DFT-PBEsol predicts that Cs$_2$PbSnCl$_6$ (space group #225) has a formation enthalpy of -1.5 eV/atom.

HSE06@PBE gives an ultrathin sheet of MoSSe (space group #8) (1 layer) a valence band maximum below the vacuum level of 5.7 eV.

DFT-r2SCAN gives Si substituting for Ga (site 1 of 2) in Ga2InP3 (space group P3m1) (1 in 8) a substitution energy E$_{sub}$ of 1.6 eV.

DFT-r2SCAN gives ScRu2 (space group P63/mmc) a cell parameter a of 5.100 Å and a unit cell dimension c of 8.631 Å. In the lab, it shows a = 5.195, c = 8.525 Å (MgZn2 type (C14)).

DFT-r2SCAN predicts that the ordered Na$_2$S$_{0.5}$Se$_{0.5}$(101) surface (space group #123) (3.8 Å film) has an electron affinity of 1.4 eV.

vdW-DF predicts that a sheet of PbSi3C3Sn (remark: doubtful) has a work function of 4.5 eV.

DFT-PBEsol predicts that the L12 Fe$_3$Pt(111) surface (space group #221) (6.4 Å film) has a density of states within about 0.2 eV of the Fermi energy of 1.298 states/eV per atom and a largest on-site spin moment of 2.798 μB.

r2SCAN+rVV10 predicts that an ultrathin sheet of 2H-SnS$_2$ (space group #164) (4 layers) has an electron affinity of 5.2 eV. When SnS2 (P-3m1) is measured, the electron affinity is 4.24 eV.

DFT (LDA) gives the (0001) surface of hcp Ge (space group P63/mmc) (12.5 Å film) a work function of 4.4 eV. Measurements on Ge (diamond, Fd-3m) find a work function of 5 eV.

mBJ gives YSc$_2$N$_3$ (space group #10) a calculated maximum bandgap in the neighbourhood of the Fermi energy of 0.972 eV and a calculated E$_{gap}$ (HOMO-LUMO) of 0.972 eV.

DFT (LDA) gives aluminum at the magnesium position in Cs$_2$Mg$_2$Br$_3$I$_3$ (space group #187) (1 in 6) (remark: doubtful: it includes the strain energy of another functional's geometry) a substitution energy E$_{sub}$ of 2.5 eV.

PET-MAD-S 1.6 (machine-learned potential) gives Ba$_2$SnAs$_2$ (space group #36) an elastic Debye temperature θ$_D$ of 190.3 K.